DFT results

Compound  Functional  Work per unit area to separate the interface into two free surfaces [J/m^2]  Shortest film–substrate distance [Å]  Contact potential difference [eV]
fcc Pt(110) deposited on rhombohedral NiS(02-21)  r²SCAN+rVV10  2.72  2.25  0.131